Computed values

With r²SCAN, we obtain for the Ni_Pt defect in C15 Pt₂La (Fd3̄m) (1 out of 16) a substitution energy of 1.11 eV.
With r²SCAN, we obtain for the Sn_Al defect in AlPd₆Mo (P4/mmm) (1 out of 4) (remark: doubtful: it includes the strain energy of another functional's geometry) a substitution energy of 0.85 eV.
With HSE06, we obtain for Pb substituting for Ag in AgCu2PS4 (Pmn21) (1 in 4) (remark: doubtful: it includes the strain energy of another functional's geometry) a substitution energy of 1.43 eV.
Calculations on Al substituting for Si in Ti10Ge3Si3 (P-62m) (1 in 6) with r²SCAN yield a substitution energy of 1.27 eV.
Calculations on the Y_Ba defect (site 2 of 2) in BiHf₂Ba₃O₉ (P3̄) (1 out of 9) with MACE-MPA-0 (machine-learned potential) yield a substitution energy of -1.37 eV.
With GGA-PBEsol, we obtain for Zr substituting for Hf in HfTi4N5 (I4/mmm) (1 in 5) a substitution energy of 0.12 eV.
Calculations on substitutional vanadium on the Hf site (next to 2 S and 4 Se) in a sheet of Zr₃Hf₂S₇Se₃ (1 out of 4) with vdW-DF-C09 (remark: doubtful: it includes the strain energy of another functional's geometry) yield a substitution energy of 2.67 eV.
With r2SCAN+SOC, we obtain for the B_N defect (next to 4 Hf, 1 Mo and 1 Ti) in MoTiHf₂N₂ (Amm2) (1 out of 8) (remark: doubtful: it includes the strain energy of another functional's geometry) a substitution energy of 2.50 eV.
Calculations on the Cl_Se defect in chalcopyrite CuBSe₂ (1 out of 16) with HSE06 (remark: doubtful: it includes the strain energy of another functional's geometry) yield a substitution energy of 1.31 eV.
Calculations on Ti substituting for Au in AuIn2 (Fm-3m) (1 in 8) with r²SCAN yield a substitution energy of 1.66 eV.
With BEEF-vdW, we obtain for the In_Sn defect (site 4 of 5) in Sn₅Cu₆Au (Pm) (1 out of 10) (remark: doubtful: it includes the strain energy of another functional's geometry) a substitution energy of 0.08 eV.
Calculations on the Au_Ag defect (next to 10 Ag) in Ag₅Sc (P4/mmm) (1 out of 20) with r2SCAN-L (remark: doubtful: it includes the strain energy of another functional's geometry) yield a substitution energy of -0.21 eV.
With AM05, we obtain for the Nb_Mo defect in MoW₇ (R3̄m) (1 out of 4) (remark: doubtful: it includes the strain energy of another functional's geometry) a substitution energy of -0.40 eV.
Calculations on the Re_Ta defect (3-fold site) in hexagonal perovskite Ta₄Ba₅O₁₅ (1 out of 4) with HSE06 (remark: doubtful: it includes the strain energy of another functional's geometry) yield a substitution energy of 6.37 eV.
With r2SCAN+rVV10, we obtain for the Sn_In defect in In₄PAsSb₂ (I4̄2m) (1 out of 16) (remark: doubtful) a substitution energy of 0.62 eV.
Calculations on the Cd_Al defect (site 6 of 7) in Al₇P₅As₂ (Cm) (1 out of 21) with r²SCAN yield a substitution energy of 2.13 eV.